Relaxed structures from a DFT study of these cases:
- C on O's site with added H near the interface of amorphous Al2O3 on bixbyite In2O3(001)
- C on O's site near the interface of amorphous Al2O3 on bixbyite In2O3(001)

They can include metastable forms and reference structures, such as a clean host or a free molecule. Learned potentials proposed many of the starting structures, and made any amorphous part.

A periodic cell (Al44CHIn48O137, charge +3), relaxed in r2SCAN:
231
Lattice="10.1571 0 0 0 10.1571 0 0 0 26.5713" pbc="T T T"
O 6.556 4.055 0.105
O 1.998 4.556 0.249
O 3.902 9.461 0.338
In 2.697 7.765 0.914
In 0.112 4.984 1.023
In 0.237 9.833 1.04
In 7.909 2.708 1.095
In 7.612 7.761 1.124
In 5.31 0.573 1.229
In 2.727 2.809 1.189
In 5.351 5.437 1.215
O 9.338 1.248 2.076
O 1.214 6.449 2.116
O 6.324 9.106 2.131
O 4.224 4.044 2.205
O 4.02 6.809 2.328
O 1.742 9.174 2.404
O 3.684 1.35 2.526
O 8.775 4.153 2.458
O 6.792 6.35 2.508
O 9.087 8.671 2.455
O 6.529 1.753 2.609
O 1.407 3.642 2.655
In 7.847 0.138 3.281
In 2.669 5.262 3.26
In 9.998 2.695 3.622
In 0.504 7.782 3.6
In 5.519 7.773 3.635
In 4.937 2.687 3.71
In 2.673 0.18 3.947
In 7.812 5.246 4.003
O 8.755 1.29 4.847
O 1.361 1.729 4.792
O 6.456 3.703 4.789
O 9.127 6.838 4.774
O 4.027 8.752 4.798
O 6.808 9.224 4.838
O 3.671 4.16 4.871
O 1.755 6.381 4.851
O 9.225 4.059 5.236
O 6.337 6.47 5.226
O 1.269 9.136 5.205
O 4.11 1.359 5.266
In 0.173 5.628 6.147
In 7.785 7.811 6.139
In 0.166 0.533 6.16
In 2.698 2.743 6.154
In 7.793 2.727 6.156
In 5.231 4.909 6.154
In 2.664 7.811 6.173
In 5.252 9.999 6.156
O 6.344 1.395 7.145
O 4.093 6.437 7.132
O 1.294 4.117 7.155
O 9.197 9.165 7.166
O 1.723 1.334 7.516
O 6.811 4.162 7.52
O 8.749 6.406 7.544
O 9.121 1.776 7.615
O 1.351 6.859 7.612
O 6.443 8.773 7.593
O 4.011 3.719 7.659
O 3.722 9.205 7.694
In 7.763 0.21 8.299
In 2.683 5.314 8.39
In 0.484 2.842 8.629
In 4.937 7.69 8.581
In 5.578 2.767 8.676
In 9.957 7.819 8.703
In 2.622 0.217 9.039
In 7.779 5.28 9.037
O 6.403 6.864 9.827
O 1.312 8.824 9.788
O 6.877 1.389 9.866
O 4.06 1.714 9.868
O 9.112 3.711 9.865
O 8.648 9.256 9.936
O 1.738 4.263 9.978
O 3.607 6.589 9.959
O 1.256 1.553 10.193
O 6.316 4.15 10.265
O 9.207 6.485 10.344
In 10.059 0.267 10.978
O 3.629 9.495 11.02
In 5.378 0.599 11.146
In 2.7 2.741 11.248
In 7.737 7.779 11.247
In 7.7 2.853 11.27
In 0.117 4.878 11.31
In 5.194 5.678 11.259
In 2.412 7.727 11.392
H 3.269 10.103 11.714
O 6.433 9.222 12.119
O 4.145 4.025 12.161
C 0.568 8.933 12.327
O 8.947 1.4 12.41
O 6.267 1.905 12.563
O 8.697 4.163 12.646
O 1.185 6.237 12.603
O 6.754 6.44 12.621
O 1.315 3.544 12.68
O 3.947 6.832 12.707
O 9.68 8.287 12.657
O 3.415 1.292 12.854
In 2.751 5.135 13.389
In 7.427 0.305 13.537
In 4.829 2.7 13.867
In 9.941 2.757 13.909
In 5.417 7.684 13.98
In 7.769 5.292 14.166
In 2.48 0.204 14.396
In 0.558 7.248 14.388
O 6.959 8.896 14.802
O 3.732 4.154 14.855
O 4.109 9.09 14.935
O 8.8 6.918 14.967
O 0.866 9.203 15.033
O 5.823 1.189 15.117
O 6.661 3.561 15.091
O 8.608 1.157 15.212
O 1.002 1.583 15.165
O 9.323 4.186 15.323
O 5.986 6.084 15.29
O 2.204 6.374 15.444
Al 7.204 2.033 15.831
Al 7.953 8.098 15.968
Al 4.757 0.138 16.069
Al 10.056 0.253 16.059
O 3.324 1.185 16.235
Al 6.048 4.701 16.343
Al 3.128 4.8 16.393
O 1.585 3.899 16.49
Al 1.878 2.104 16.801
Al 10.129 4.66 16.802
O 9.157 9.038 16.883
Al 1.806 6.964 17.112
O 4.657 3.973 17.16
O 0.142 6.383 17.253
O 7.502 4.823 17.422
O 7.05 7.582 17.364
O 5.635 9.911 17.506
O 0.613 1.03 17.555
O 7.24 2.066 17.564
O 3.077 5.969 17.789
O 1.452 8.419 18.036
O 9.745 3.835 18.378
Al 7.515 6.273 18.431
Al 9.805 8.157 18.373
O 2.429 2.753 18.506
Al 7.989 3.383 18.523
Al 5.862 8.349 18.522
Al 6.479 0.818 18.733
Al 4.151 3.173 18.658
O 4.157 8.127 18.912
Al 0.732 0.687 19.316
O 6 6.479 19.271
O 4.963 1.74 19.378
O 8.822 6.957 19.438
Al 2.58 8.688 19.409
Al 1.083 3.536 19.46
Al 3.808 6.346 19.457
O 6.808 9.399 19.588
O 9.715 9.511 19.614
O 6.881 3.903 19.747
O 2.414 0.23 19.789
O 4.262 4.526 19.764
O 7.697 1.467 19.984
O 0.286 2.141 20.235
O 2.252 7.184 20.243
O 1.815 4.693 20.492
Al 5.967 5.287 20.678
Al 8.213 9.846 20.685
Al 3.96 0.964 20.809
Al 6.527 2.557 20.97
O 4.463 6.357 21.238
Al 8.601 6.803 21.286
Al 3.689 4.147 21.488
O 3.133 2.405 21.567
Al 1.698 6.124 21.629
O 5.59 1.194 21.742
Al 9.346 2.272 21.686
O 7.352 5.686 21.709
O 5.475 3.921 21.845
O 7.892 8.38 21.8
O 3.749 9.488 21.775
O 9.159 0.53 22.034
O 10.083 6.135 22.006
O 7.815 2.959 22.111
Al 4.038 7.734 22.26
O 0.21 3.398 22.597
O 2.638 4.642 22.845
O 2.421 7.332 22.829
O 1.482 0.961 22.948
Al 1.883 2.834 22.896
Al 6.959 4.202 23.139
Al 2.933 0.002 23.204
Al 0.01 0.052 23.415
Al 9.965 4.981 23.426
Al 6.969 8.297 23.374
Al 5.75 1.169 23.501
O 5.246 7.771 23.551
O 0.131 8.548 23.942
O 6.929 10.021 23.995
O 4.117 0.923 24.115
O 6.198 2.719 24.174
O 8.446 4.662 24.183
O 6.143 5.404 24.157
O 7.984 7.357 24.433
Al 1.774 7.686 24.52
O 0.885 5.869 24.561
O 2.516 9.335 24.647
O 1.749 3.098 24.663
O 9.517 1.048 24.786
Al 4.87 6.377 24.904
Al 2.4 4.862 25.115
Al 7.505 5.783 25.281
Al 7.95 0.357 25.386
O 4.187 4.604 25.413
O 3.163 6.807 25.413
Al 9.473 7.764 25.396
Al 0.504 2.232 25.582
Al 5.324 3.262 25.603
Al 3.25 0.46 25.747
O 6.061 6.758 26.29
O 0.901 8.073 26.318
O 8.633 9.146 26.304
O 4.258 1.998 26.429
O 1.619 1.147 26.54
O 6.965 1.188 26.516
O 9.632 3.225 26.549
O 8.818 6.341 26.545

A periodic cell (Al44CHIn48O137, charge +3), relaxed in r2SCAN:
231
Lattice="10.1571 0 0 0 10.1571 0 0 0 26.5713" pbc="T T T"
O 6.53 4.086 0.091
O 1.984 4.562 0.29
O 3.894 9.499 0.337
In 2.693 7.801 0.932
In 0.088 5.005 1.045
In 0.219 9.856 1.035
In 7.892 2.73 1.085
In 7.599 7.783 1.119
In 5.307 0.601 1.221
In 2.712 2.811 1.214
In 5.339 5.458 1.224
O 9.322 1.266 2.07
O 1.199 6.465 2.122
O 6.313 9.126 2.12
O 4.215 4.057 2.208
O 4.007 6.815 2.322
O 1.72 9.191 2.39
O 3.676 1.361 2.52
O 8.756 4.16 2.457
O 6.788 6.363 2.502
O 9.072 8.686 2.451
O 6.521 1.771 2.605
O 1.392 3.648 2.677
In 7.832 0.146 3.279
In 2.657 5.271 3.26
In 9.981 2.693 3.627
In 0.477 7.79 3.602
In 5.516 7.78 3.619
In 4.924 2.697 3.713
In 2.662 0.18 3.934
In 7.792 5.246 4.005
O 4.005 8.748 4.721
O 8.746 1.277 4.848
O 1.346 1.72 4.797
O 6.439 3.708 4.789
O 1.731 6.373 4.849
O 9.107 6.83 4.779
O 6.801 9.215 4.834
O 3.654 4.169 4.878
O 4.093 1.365 5.246
O 9.206 4.049 5.228
O 6.317 6.465 5.213
O 1.247 9.129 5.182
In 2.68 2.735 6.148
In 7.777 2.713 6.144
In 0.162 5.608 6.143
In 2.665 7.798 6.141
In 7.753 7.786 6.147
In 5.219 9.981 6.12
In 0.168 0.517 6.162
In 5.212 4.921 6.164
O 6.32 1.379 7.119
O 1.263 4.087 7.158
O 4.084 6.444 7.151
O 9.199 9.13 7.161
O 6.793 4.131 7.503
O 8.738 6.371 7.543
O 3.644 9.217 7.497
O 1.716 1.336 7.55
O 9.119 1.75 7.605
O 1.347 6.842 7.613
O 6.412 8.761 7.587
O 3.996 3.685 7.653
In 7.758 0.172 8.227
In 2.664 5.272 8.361
In 4.854 7.776 8.636
In 5.566 2.739 8.661
In 0.484 2.787 8.666
In 9.955 7.766 8.69
In 2.69 0.194 9.006
In 7.774 5.216 9.015
O 6.368 6.761 9.75
O 6.935 1.345 9.8
O 1.245 8.892 9.794
O 4.065 1.705 9.927
O 9.114 3.691 9.867
O 3.582 6.415 9.936
O 8.576 9.152 9.927
O 1.698 4.207 9.966
O 4.141 9.141 10.243
O 1.253 1.459 10.29
O 6.33 4.057 10.256
O 9.208 6.46 10.362
In 10.047 0.064 10.904
In 5.477 0.415 10.945
In 2.684 2.747 11.228
In 7.726 2.76 11.244
In 5.189 5.585 11.206
In 7.639 7.666 11.161
In 2.671 7.836 11.217
In 0.12 4.876 11.336
O 4.131 4 12.158
O 6.466 9.129 12.153
O 8.996 1.243 12.343
O 6.219 1.782 12.495
O 8.705 4.035 12.636
O 1.114 6.348 12.621
O 6.762 6.334 12.56
H 3.815 0.592 12.679
O 1.335 3.569 12.704
O 4.021 6.825 12.653
O 0.414 9.164 12.74
C 1.676 9.089 12.77
O 3.356 1.373 13.012
In 2.755 5.212 13.365
In 7.415 0.292 13.536
In 9.993 2.653 13.9
In 4.9 2.762 13.862
In 5.468 7.65 13.958
In 7.788 5.246 14.118
In 0.493 7.105 14.494
In 2.448 10.043 14.607
O 8.662 7.083 14.71
O 3.751 4.176 14.819
O 6.893 8.968 14.863
O 4.209 8.988 15.037
O 5.802 1.216 15.14
O 6.683 3.55 15.097
O 8.612 1.132 15.211
O 0.976 1.367 15.17
O 9.353 4.181 15.233
O 6.045 6.065 15.232
O 2.309 6.339 15.356
O 1.004 8.821 15.625
Al 7.212 2.013 15.844
Al 7.892 8.106 15.976
Al 4.812 0.099 16.104
Al 10.055 0.166 16.168
O 3.318 1.075 16.292
Al 6.044 4.721 16.326
Al 3.069 4.846 16.344
O 1.59 3.803 16.376
Al 0.021 4.625 16.707
Al 1.895 2.044 16.794
O 0.122 6.376 16.881
Al 1.725 7.167 16.945
O 9.02 9.074 16.986
O 4.625 4.05 17.138
O 6.983 7.544 17.343
O 7.494 4.842 17.407
O 0.607 1.032 17.604
O 7.257 2.065 17.577
O 5.622 9.883 17.576
O 2.822 5.984 17.764
O 1.357 8.383 18.193
O 9.763 3.889 18.32
Al 7.579 6.301 18.419
O 2.426 2.786 18.479
Al 7.994 3.423 18.494
Al 9.744 8.325 18.499
Al 4.157 3.189 18.621
Al 5.825 8.277 18.616
Al 6.478 0.806 18.758
O 4.093 7.994 18.944
Al 0.752 0.764 19.373
O 4.968 1.772 19.37
Al 1.098 3.622 19.408
O 6.2 6.593 19.413
O 8.912 6.984 19.416
Al 3.349 6.182 19.515
Al 2.584 8.714 19.462
O 6.798 9.399 19.63
O 6.911 3.934 19.741
O 4.281 4.539 19.717
O 9.691 9.639 19.699
O 2.435 0.278 19.794
O 7.683 1.477 20.015
O 0.302 2.25 20.24
O 1.864 4.916 20.288
O 2.16 7.329 20.42
Al 5.961 5.342 20.648
Al 8.175 9.9 20.742
Al 3.958 1.015 20.811
Al 6.53 2.595 20.963
O 4.338 6.276 21.241
Al 8.589 6.818 21.29
O 3.132 2.483 21.543
Al 3.75 4.223 21.496
O 5.578 1.234 21.742
Al 9.334 2.317 21.686
O 7.338 5.705 21.744
Al 1.676 6.162 21.731
O 5.493 3.955 21.831
O 7.904 8.4 21.818
O 3.745 9.507 21.77
O 10.06 6.136 22.035
O 9.151 0.585 22.068
O 7.808 2.995 22.116
Al 4.002 7.731 22.224
O 0.202 3.433 22.595
O 2.548 4.689 22.729
O 1.494 0.99 22.931
Al 1.878 2.872 22.875
O 2.431 7.357 22.921
Al 6.957 4.251 23.127
Al 2.934 0.007 23.209
Al 0.019 0.086 23.425
Al 6.953 8.308 23.374
Al 5.746 1.197 23.499
Al 9.947 4.992 23.458
O 5.228 7.775 23.511
O 0.117 8.577 23.95
O 6.919 10.04 23.989
O 4.115 0.94 24.112
O 6.183 2.749 24.164
O 8.429 4.677 24.207
O 6.124 5.424 24.167
O 7.962 7.373 24.444
O 1.74 3.146 24.648
O 0.877 5.881 24.585
Al 1.766 7.735 24.577
O 2.484 9.391 24.672
O 9.522 1.077 24.798
Al 4.845 6.405 24.899
Al 2.361 4.896 25.178
Al 7.48 5.797 25.297
Al 7.946 0.382 25.377
O 4.143 4.63 25.35
Al 9.451 7.788 25.396
O 3.152 6.847 25.475
Al 0.502 2.271 25.585
Al 5.297 3.302 25.578
Al 3.244 0.506 25.752
O 6.036 6.779 26.291
O 0.882 8.092 26.323
O 8.619 9.171 26.302
O 4.246 2.039 26.423
O 1.613 1.19 26.547
O 6.958 1.214 26.505
O 9.621 3.259 26.547
O 8.801 6.362 26.552

A periodic cell (Al44CHIn48O137, charge +4, net moment 1 μB), relaxed in r2SCAN:
231
Lattice="10.1571 0 0 0 10.1571 0 0 0 26.5713" pbc="T T T"
O 9.645 3.197 0.003
O 2.02 4.387 0.029
O 6.693 4.101 0.073
O 3.917 9.334 0.309
In 0.075 4.939 1.027
In 2.653 7.745 0.976
In 0.206 9.765 1.066
In 2.739 2.63 1.236
In 7.933 2.675 1.174
In 5.326 5.381 1.187
In 7.614 7.705 1.177
In 5.289 0.47 1.279
O 1.258 6.345 2.042
O 9.323 1.199 2.071
O 4.21 3.947 2.15
O 6.33 9.052 2.151
O 4.006 6.732 2.311
O 1.726 9.106 2.419
O 1.391 3.598 2.536
O 8.795 4.125 2.483
O 6.768 6.27 2.5
O 9.101 8.606 2.466
O 3.692 1.234 2.565
O 6.527 1.696 2.589
In 7.851 0.084 3.337
In 2.691 5.18 3.296
In 0.511 7.7 3.634
In 4.943 2.617 3.747
In 10.017 2.657 3.663
In 5.519 7.7 3.677
In 2.677 0.096 4.018
In 7.803 5.195 4.043
O 8.771 1.252 4.847
O 1.376 1.684 4.79
O 6.466 3.63 4.794
O 1.744 6.317 4.83
O 9.13 6.774 4.768
O 4.022 8.679 4.804
O 6.798 9.159 4.838
O 3.678 4.075 4.851
O 9.232 4.001 5.233
O 6.346 6.402 5.225
O 1.265 9.075 5.214
O 4.114 1.288 5.281
In 0.165 0.481 6.204
In 2.704 2.669 6.203
In 7.804 2.677 6.215
In 5.248 4.837 6.187
In 0.165 5.554 6.2
In 2.664 7.751 6.218
In 7.797 7.762 6.166
In 5.257 9.943 6.213
O 4.096 6.373 7.104
O 6.356 1.345 7.173
O 1.283 4.018 7.172
O 9.197 9.109 7.157
O 6.817 4.114 7.538
O 8.743 6.341 7.524
O 1.731 1.258 7.55
O 9.139 1.72 7.626
O 4.041 3.636 7.634
O 1.35 6.789 7.629
O 6.453 8.723 7.588
O 3.707 9.138 7.694
In 7.77 0.172 8.376
In 2.692 5.196 8.379
In 4.966 7.626 8.584
In 0.503 2.715 8.741
In 9.936 7.767 8.723
In 5.594 2.715 8.756
In 2.662 0.199 9.098
In 7.781 5.246 9.075
O 6.427 6.841 9.845
O 6.847 1.329 9.928
O 4.047 1.742 9.931
O 9.133 3.681 9.857
O 3.688 6.407 9.87
O 1.313 8.743 9.861
O 8.705 9.214 9.909
O 1.733 4.159 9.973
O 1.257 1.382 10.333
O 6.364 4.093 10.298
O 9.19 6.449 10.311
O 3.807 9.365 10.769
In 2.552 7.581 11.175
In 0.018 10.054 11.219
In 5.329 0.682 11.345
In 7.805 2.777 11.288
In 0.125 4.893 11.294
In 5.269 5.625 11.313
In 7.749 7.803 11.301
In 2.684 2.729 11.351
H 3.284 9.753 11.512
O 4.125 4.087 12.208
O 6.329 9.203 12.189
O 9.181 1.417 12.367
O 1.172 6.458 12.358
O 6.773 6.433 12.636
O 3.977 6.892 12.649
O 9.167 8.765 12.646
C 1.758 9.303 12.626
O 6.455 1.903 12.67
O 1.352 3.713 12.745
O 8.737 4.19 12.654
O 3.595 1.381 12.871
In 7.72 0.158 13.436
In 2.686 5.329 13.459
In 4.923 2.835 13.861
In 9.962 2.834 13.932
In 5.442 7.814 13.939
In 0.373 7.682 13.976
In 7.833 5.369 14.183
In 2.515 0.29 14.441
O 3.809 4.348 14.87
O 6.925 9.034 14.869
O 8.841 7.022 14.962
O 4.107 9.137 15.012
O 6.698 3.651 15.078
O 8.625 1.215 15.188
O 5.734 1.354 15.209
O 1.024 1.68 15.188
O 1.919 6.541 15.161
O 0.887 9.278 15.213
O 6.034 6.205 15.281
O 9.332 4.243 15.377
Al 7.205 2.078 15.791
Al 7.933 8.164 15.962
Al 4.749 0.228 16.091
Al 10.025 0.337 16.103
O 3.285 1.229 16.339
Al 6.03 4.789 16.282
Al 3.179 4.819 16.43
O 1.616 3.998 16.517
Al 1.847 2.182 16.815
Al 0.016 4.802 16.801
Al 1.756 7.167 16.814
O 9.095 9.125 16.927
O 4.681 4.037 17.186
O 0.157 6.511 17.32
O 7.474 4.909 17.399
O 7.004 7.656 17.357
O 5.633 10.015 17.531
O 0.553 1.157 17.588
O 7.31 2.128 17.555
O 3.081 6.183 17.587
O 1.46 8.563 17.891
Al 9.831 8.162 18.315
O 9.77 3.974 18.416
Al 7.446 6.345 18.4
O 2.417 2.842 18.548
Al 8.003 3.511 18.457
Al 5.854 8.467 18.477
Al 4.156 3.2 18.646
Al 6.54 0.885 18.709
O 4.171 8.221 18.924
O 5.919 6.495 19.244
Al 2.558 8.771 19.246
Al 0.713 0.744 19.314
Al 3.837 6.428 19.326
O 5.005 1.815 19.404
O 8.744 6.987 19.438
Al 1.079 3.605 19.505
O 6.83 9.441 19.575
O 9.753 9.516 19.626
O 6.888 3.946 19.732
O 4.191 4.581 19.727
O 2.413 0.283 19.76
O 7.717 1.48 20.025
O 2.169 7.256 20.067
O 0.283 2.198 20.265
Al 5.888 5.287 20.626
O 1.808 4.72 20.678
Al 8.232 9.876 20.651
Al 3.925 0.994 20.772
Al 6.495 2.569 20.921
O 4.368 6.365 21.203
Al 8.467 6.822 21.237
Al 1.502 6.339 21.41
O 3.074 2.407 21.545
Al 3.604 4.204 21.485
O 5.554 1.2 21.727
Al 9.303 2.305 21.673
O 5.418 3.928 21.803
O 7.19 5.761 21.768
O 7.882 8.422 21.796
O 3.703 9.497 21.767
O 9.957 6.154 21.95
O 9.151 0.561 22.048
O 7.778 3.022 22.087
Al 3.966 7.746 22.187
O 0.206 3.386 22.668
O 2.325 7.292 22.724
Al 1.9 2.797 22.943
O 1.468 0.956 23.058
Al 6.835 4.215 23.094
O 2.847 4.421 23.089
Al 2.921 10.141 23.2
Al 6.981 8.333 23.337
Al 10.12 0.052 23.422
Al 9.877 4.987 23.384
Al 5.716 1.161 23.459
O 5.228 7.838 23.485
O 0.066 8.537 23.951
O 6.9 10.027 24.003
O 4.104 0.881 24.14
O 6.189 2.7 24.14
O 8.318 4.71 24.139
O 5.898 5.337 24.272
O 0.877 5.819 24.478
O 7.866 7.325 24.463
Al 1.706 7.605 24.461
O 2.553 9.21 24.604
O 9.47 1.021 24.821
O 1.715 3.045 24.775
Al 2.53 4.844 24.846
Al 4.932 6.705 24.876
O 3.189 6.633 25.25
Al 7.889 0.376 25.399
Al 7.427 5.692 25.371
Al 9.391 7.76 25.394
Al 0.471 2.147 25.621
O 4.295 4.357 25.583
Al 3.25 0.349 25.735
Al 5.529 2.991 25.735
O 6.027 6.799 26.321
O 0.886 8.001 26.288
O 8.565 9.153 26.329
O 6.854 1.336 26.425
O 4.259 1.862 26.485
O 8.795 6.313 26.544
O 1.612 1.044 26.551

A periodic cell (Al44CHIn48O137, net moment 1 μB), relaxed in r2SCAN:
231
Lattice="10.1571 0 0 0 10.1571 0 0 0 26.5713" pbc="T T T"
O 6.504 4.026 0.119
O 1.967 4.51 0.258
O 3.885 9.462 0.345
In 2.68 7.758 0.943
In 7.882 2.685 1.112
In 0.091 4.952 1.071
In 7.604 7.743 1.136
In 0.215 9.82 1.058
In 5.294 0.564 1.245
In 2.709 2.782 1.227
In 5.344 5.422 1.246
O 9.317 1.23 2.086
O 1.201 6.428 2.131
O 6.311 9.086 2.124
O 4.205 4.023 2.224
O 4.007 6.78 2.324
O 1.721 9.157 2.402
O 3.662 1.329 2.538
O 8.743 4.125 2.474
O 6.791 6.326 2.515
O 9.075 8.649 2.462
O 6.506 1.733 2.62
O 1.371 3.625 2.672
In 7.827 0.111 3.316
In 2.657 5.235 3.306
In 0.48 7.75 3.641
In 9.976 2.662 3.673
In 5.515 7.748 3.655
In 4.915 2.666 3.757
In 2.658 0.143 3.979
In 7.786 5.21 4.049
O 3.996 8.709 4.738
O 1.344 1.69 4.82
O 6.44 3.667 4.822
O 9.103 6.794 4.787
O 6.784 9.179 4.838
O 8.738 1.259 4.862
O 3.654 4.128 4.9
O 1.729 6.343 4.867
O 6.311 6.424 5.224
O 1.244 9.097 5.199
O 4.092 1.323 5.265
O 9.203 4.016 5.25
In 0.15 0.483 6.216
In 2.682 2.692 6.215
In 7.772 2.683 6.224
In 5.217 4.886 6.237
In 0.156 5.567 6.203
In 2.668 7.762 6.205
In 7.747 7.763 6.189
In 5.217 9.949 6.189
O 6.319 1.352 7.166
O 1.262 4.033 7.194
O 4.097 6.425 7.193
O 9.165 9.108 7.152
O 8.718 6.337 7.533
O 3.636 9.193 7.517
O 1.713 1.274 7.565
O 9.107 1.712 7.638
O 6.793 4.108 7.556
O 1.333 6.79 7.624
O 6.4 8.731 7.598
O 4.019 3.649 7.668
In 7.72 0.157 8.371
In 2.676 5.229 8.425
In 4.866 7.782 8.739
In 9.929 7.755 8.718
In 0.496 2.702 8.751
In 5.563 2.692 8.778
In 2.68 0.155 9.081
In 7.766 5.23 9.089
O 6.41 6.805 9.833
O 1.282 8.774 9.796
O 6.788 1.272 9.938
O 4.006 1.721 9.927
O 9.112 3.653 9.867
O 8.649 9.172 9.894
O 1.713 4.123 9.983
O 3.622 6.374 9.957
O 1.237 1.368 10.33
O 6.363 4.053 10.306
O 9.197 6.421 10.319
O 4.11 9.144 10.274
In 0.003 10.006 11.156
In 5.194 0.516 11.337
In 2.693 2.682 11.347
In 7.778 2.708 11.284
In 0.136 4.859 11.312
In 5.255 5.601 11.291
In 2.673 7.78 11.261
In 7.727 7.757 11.285
H 2.03 0.075 12.079
O 4.145 4.033 12.172
O 6.305 9.117 12.238
O 9.178 1.354 12.356
O 1.214 6.386 12.374
O 6.826 6.349 12.615
O 9.161 8.762 12.608
C 1.866 9.295 12.626
O 6.446 1.798 12.651
O 8.76 4.095 12.653
O 4.054 6.842 12.687
O 1.366 3.614 12.758
O 3.679 1.322 12.855
In 7.694 0.119 13.434
In 2.737 5.257 13.393
In 0.447 7.747 13.825
In 4.949 2.744 13.862
In 10.003 2.706 13.933
In 5.518 7.735 13.95
In 7.904 5.311 14.166
In 2.591 0.063 14.437
O 3.832 4.249 14.827
O 8.942 7.002 14.874
O 7.004 8.954 14.887
O 6.736 3.563 15.096
O 4.198 8.994 15.097
O 8.687 1.116 15.207
O 5.801 1.239 15.234
O 1.056 1.429 15.161
O 9.367 4.165 15.347
O 6.136 6.139 15.263
O 2.139 6.29 15.261
O 1.088 8.871 15.529
Al 7.261 1.991 15.801
Al 8.014 8.07 15.97
Al 4.814 0.12 16.136
Al 10.131 0.174 16.146
O 3.344 1.126 16.309
Al 6.049 4.732 16.267
Al 3.07 4.936 16.298
O 1.622 3.873 16.452
Al 0.072 4.772 16.742
Al 1.676 7.314 16.687
Al 1.917 2.088 16.771
O 9.12 9.07 16.975
O 4.651 4.086 17.133
O 0.119 6.503 17.224
O 7.485 4.862 17.403
O 7.07 7.587 17.372
O 0.633 1.071 17.584
O 7.33 2.047 17.569
O 5.613 9.888 17.621
O 2.877 6.13 17.652
O 1.47 8.497 18.066
O 9.785 3.926 18.34
Al 8.021 3.461 18.428
Al 7.603 6.305 18.414
Al 9.873 8.125 18.393
O 2.473 2.764 18.495
Al 4.193 3.195 18.574
Al 5.877 8.286 18.601
Al 6.548 0.801 18.741
O 4.163 8.002 19.006
Al 0.769 0.687 19.314
O 5.037 1.809 19.395
Al 1.112 3.572 19.381
Al 3.411 6.232 19.403
O 6.216 6.576 19.409
Al 2.612 8.707 19.384
O 8.908 6.938 19.47
O 6.841 9.39 19.631
O 6.947 3.898 19.732
O 4.301 4.562 19.668
O 9.758 9.515 19.654
O 2.475 0.26 19.791
O 7.742 1.435 20.056
O 0.32 2.179 20.2
O 1.898 4.839 20.31
O 2.132 7.297 20.314
Al 5.957 5.3 20.61
Al 8.251 9.818 20.691
Al 3.954 1.006 20.785
Al 6.503 2.555 20.925
O 4.315 6.256 21.23
Al 8.579 6.769 21.272
Al 3.695 4.236 21.432
O 3.119 2.467 21.529
Al 9.278 2.258 21.584
O 5.557 1.208 21.744
O 7.321 5.664 21.75
Al 1.675 6.15 21.655
O 5.459 3.93 21.796
O 7.914 8.355 21.821
O 3.758 9.483 21.784
O 9.178 0.529 22.043
O 10.065 6.103 22.015
O 7.772 2.94 22.116
Al 4.005 7.71 22.207
O 0.166 3.378 22.528
O 2.528 4.666 22.74
Al 1.848 2.844 22.83
O 1.506 0.96 22.947
O 2.412 7.343 22.871
Al 6.945 4.225 23.093
Al 2.948 10.142 23.207
Al 0.022 0.064 23.413
Al 9.96 4.943 23.415
Al 6.957 8.278 23.358
Al 5.747 1.173 23.488
O 5.231 7.732 23.505
O 0.119 8.556 23.956
O 6.916 10.008 23.99
O 4.125 0.907 24.129
O 6.177 2.719 24.17
O 8.438 4.654 24.182
O 6.129 5.38 24.174
O 7.96 7.353 24.447
Al 1.765 7.697 24.546
O 1.687 3.125 24.612
O 0.86 5.862 24.57
O 2.5 9.347 24.663
O 9.511 1.042 24.794
Al 4.843 6.357 24.894
Al 2.346 4.856 25.137
O 4.129 4.583 25.333
Al 7.494 5.773 25.276
Al 7.941 0.342 25.381
O 3.147 6.806 25.447
Al 9.46 7.752 25.397
Al 0.486 2.24 25.58
Al 5.287 3.264 25.581
Al 3.242 0.466 25.753
O 6.032 6.731 26.292
O 0.887 8.061 26.325
O 8.622 9.133 26.308
O 4.237 2.001 26.434
O 1.607 1.159 26.535
O 6.956 1.165 26.519
O 9.603 3.215 26.557
O 8.801 6.325 26.55
